We ran harmonic transition-state theory on rev-vdW-DF2 on MoO2Cl2(ads) → MoOCl2(ads) + O(ads) on Mo(110) at an O precoverage of 10.7 nm⁻² (A = 1.12 nm²) (remark: this method missed its lab check on clean surfaces' barriers; the layer rearranges into a higher form than its reference, and a lower one may exist; an adsorbed state may be short-lived; it may split as it lands; the layer has a lower arrangement that the search missed; the barrier may be far too high, as the path may not begin at the reactant's lowest pose; may be too fast, as any rise to the separated fragments isn't counted) and found that its log10 of the forward rate constant in s⁻¹ (200 °C) is 5.7, its log10 of the forward rate constant in s⁻¹ (300 °C) is 6.9 and its log10 of the forward rate constant in s⁻¹ (400 °C) is 7.7. When the gas-phase reaction SiMe3(OEt) + HF → SiMe2F(OEt) + CH4 is calculated with ωB97M-V//PBE0-D3(BJ), the reaction enthalpy at 298 K is -160.2 kJ/mol, the Gibbs energy of reaction at 298 K and 1 bar is -161 kJ/mol, the Gibbs energy of reaction at 500 K and 1 bar is -160 kJ/mol and the Gibbs energy of reaction at 700 K and 1 bar is -159 kJ/mol. We ran PBEsol on wurtzite ZnO doped with 8.33% Ca on the cation sites ((0001) epitaxial film, +1% biaxial strain, alloy modeled by one Zn44Ca4O48 SQS) (remark: not checked against measurements) and found that its longitudinal sound speed along c at open circuit is 5.94 km/s. We ran r2SCAN-D4/SMD//B3LYP-D4 on the aqueous cleavage of the Ga-O bond of Ga(OH)2(H2O)-OZn(OH)(H2O)2 (a cluster model of an oxide of In, Ga, Zn or Sn, such as IGZO or ITO) by acid hydrolysis with H3O⁺ (3 additional explicit water molecules, 1 M etchant, hydrolysis) (remark: this method missed its lab check; the change with temperature is unreliable; the metal has fewer neighbors than in many solids, so may react far more easily than its film; the metal may hold too few waters; ωB97M-V's barriers on metals are below measured ones; forms with a further bridge, which can be much lower, were left out) and found that its log10 of the Eyring rate per bond in s⁻¹ (80 °C, 1 mol/L of etchant) is 3.2 and its log10 of the Eyring rate per bond in s⁻¹ (160 °C, 1 mol/L of etchant) is 4.8. When the gas-phase dissociation Ta(NtBu)(OH)3⁻ → Ta(NtBu)(OH)2 + OH⁻ is calculated with ωB97M-V//ωB97X-D3(BJ) (remark: not checked against measurements; the ion is at best metastable), the dissociation energy at 0 K is 3.39 eV. We ran RPBE on In on Al's site in B2 RuAl (space group Pm-3m) (remark: not checked against measurements) and found that its relaxation volume is 7.4 Å³, its slope of the formation energy with tensile biaxial strain in the (001) plane is -95 meV/% and its slope of the formation energy with tensile strain under uniaxial stress along [100] is -32 meV/%. We ran r2SCAN+rVV10 on monoclinic (P21/c) Hf0.5Zr0.5O2 with Ga on 6.25% of the cation sites and compensating vacancies on 1.56% of the O sites (clamped to the polar phase's (001) plane at +3% biaxial strain, in its own lowest orientation, one quasi-random Hf15Zr15Ga2O63 cell) and found that its mean Born effective charge of Ga is 3.46 e, its mean Born effective charge of Hf is 5.12 e, its mean Born effective charge of Zr is 5.21 e and its mean Born effective charge of O is -2.57 e. We ran r2SCAN+rVV10 on the reaction Si-CH3 + HF → Si-F + CH4 of one molecule with one Si-CH3 bond in Si22C22O33H66 model of organosilicate glass (SiCOH) with a methyl-to-silicon ratio of 1 (one representative site, d(Si–C) = 1.84 Å, attacked Si bound to 3 O + 1 C, leaving C to 3 H + 1 Si, ∠Si–C–X = 110°, 111°, 112°) (remark: not checked against measurements; the glass is a bond-switching model) and found that its energy of the molecule beside the bond before it reacts (relative to the free gas and the empty glass) is -0.52 eV.